ωB97M-V/SMD//B3LYP-D4 predicts that the first transition state in the aqueous cleavage of the Hf-O bond of Hf(OH)3-OZr(OH)3 (a cluster model of doped or mixed HfO2) by HCl (3 further explicit waters, etchant at 1 mol/L, its parts already together, a path on which the metal first binds the new group; at this point: Hf-Cl forms) has a Hf-O Wiberg bond order (bond to the leaving group) of 0.56, an intrinsic atomic orbital charge on the central Hf of 1.79 e, an intrinsic atomic orbital charge on the leaving O of -0.81 e and a Hf-Cl Wiberg bond order (forming bond) of 0.11.
ωB97M-V/SMD//B3LYP-D4 gives the first intermediate in the cleavage of the Hf–O bond of the HfO2 cluster model Hf(OH)2F-OHf(OH)3 by H3PO4 in aqueous solution (3 further explicit waters, etchant at 1 mol/L, a path on which the metal first binds the new group; at this point: with the bond whole and a new group other than water on the metal) a Hf-O Wiberg bond order (bond to the leaving group) of 0.53, an intrinsic atomic orbital charge on the central Hf of 1.81 e and an intrinsic atomic orbital charge on the leaving O of -0.79 e.
ωB97M-V/SMD//B3LYP-D4 gives the second transition state in the aqueous cleavage of the Hf-O bond of HfF3-OSi(OH)3 (a cluster model of a silicate of Hf) by F⁻ (3 further explicit waters, etchant at 1 mol/L, a path on which the metal first binds the new group; at this point: 2 H transfers) a Hf-O Wiberg bond order (bond to the leaving group) of 0.42, an intrinsic atomic orbital charge on the central Hf of 1.85 e and an intrinsic atomic orbital charge on the leaving O of -0.95 e.
ωB97M-V/SMD//B3LYP-D4 predicts that the transition state in the aqueous cleavage of the Hf-O bond of Hf(OH)3-OSi(OH)3 (a cluster model of a silicate of Hf) by water (3 further explicit waters, in pure water, hydrolysis; at this point: Hf-O breaks) has a Hf-O Wiberg bond order (bond to the leaving group) of 0.06, an intrinsic atomic orbital charge on the central Hf of 1.80 e and an intrinsic atomic orbital charge on the leaving O of -0.89 e.